Computed values

cubic cobalt monoaluminide (Pm-3m), brittle cleavage parallel to the (111) crystallographic plane, 3.99 Å × 6.91 Å simulation cell, separated along a stepped cut
functional: RPBE on rescaled r²SCAN geometries
remark: not checked against measurements
relaxed cleavage energy (sum over both faces, most stable structure found in r2SCAN): 4.77 J m-2

m-HfO$_2$(-111) fluorinated to 18.3 F per nm², reaction Hf* + TMEDA(g) → Hf(TMEDA)* (TMEDA = tetramethylethylenediamine) at a top Hf atom (originally bonded to 6 F; already out on the surface, 6.3 Å from its lattice site), on a reconstructed surface, cell area 1.31 nm²
functional: ωB97M-V//r²SCAN+rVV10
remark: not checked against measurements; the surface has many rebuilt forms, and lower ones may exist; the surface is metastable, as it has a lower form
reaction energy of the ligand uptake step: -2.91 eV

unpassivated GaAs(110) surface, reaction ZnEt2 → ZnEt* + Et* (dissociative adsorption), surface supercell of 1.35 nm²
functional: RPBE//r²SCAN+rVV10
remark: not checked against measurements
pre-reaction adsorption energy, negative when bound: 0.56 eV
energy change on going from the separated reactants to the product: -0.34 eV

NiCl$_2$(10-14) slab, ligand transfer Cl* + SiI(CH3)3 → I* + SiCl(CH3)3, which hands I to a top Ni atom (originally bonded to 5 Cl), cell area 1.44 nm²
functional: RPBE//r²SCAN+rVV10
remark: r2SCAN+rVV10 missed its lab check on barriers; includes a rearrangement after desorption
overall activation energy with desorption included, taken as the largest climb from any state to a later one: 1.33 eV

SiO$_2$(101) surface (α-cristobalite) bearing 4.9 OH/nm² as single silanols, reaction O-H* + CoCl2(tmeda) → O-CoCl(tmeda)* + HCl (first ligand exchange; tmeda = tetramethylethylenediamine), surface supercell of 1.63 nm²
functional: r²SCAN+rVV10
remark: the saddle may be that of another motion
net Bader charge of the reacting Co atom at the saddle point: 1.26 e
net Bader charge of the reacting Cl atom at the saddle point: -0.53 e

non-crystalline Ga-Zn oxide of metal composition Ga:Zn = 2:1, O atom (bonded to 2 Ga; to 3 Ga without the defect; 3.10 Å from the defect) at interstitial H (charge -1; as H on metal; nearest metals Ga at 1.6 Å, Zn at 2.1 Å, Ga at 2.3 Å, Ga at 2.9 Å and Ga at 3.1 Å)
functional: DFT-r2SCAN
remark: not checked against measurements; a learned potential made the glass; usually not the lowest form at this charge; includes a lasting rearrangement of the glass; without the cell's charged background, about 0.2 eV higher per unit of positive charge; with the core hole its sign may differ
O 1s XPS binding energy shift (initial-state approximation) referenced to the mean of all O sites in the defect-free film: -0.23 eV
initial-state chemical shift of the O 1s XPS binding energy from the same atom's defect-free value: -0.63 eV

MgAl2O4 spinel (Fd-3m), Ti on Mg's site
functional: DFT-r2SCAN
remark: the spin is unsure
no. of unpaired electrons for defect charge +2: 0.0
no. of unpaired electrons for defect charge +1: 1
no. of unpaired electrons for defect charge 0: 2
Ti local moment for q = +1 (PAW sphere): 0.91 Bohr magnetons
Ti local moment for q = 0 (PAW sphere): 1.72 Bohr magnetons

(100) surface of polar orthorhombic (Pmn21) HfO2, Δμ$_{H2O}$ = -1.0 eV relative to a free H2O molecule at 0 K, lowest-energy termination found
functional: r²SCAN+rVV10
remark: not checked against measurements
surface concentration of water: 7.7 H2O per nm²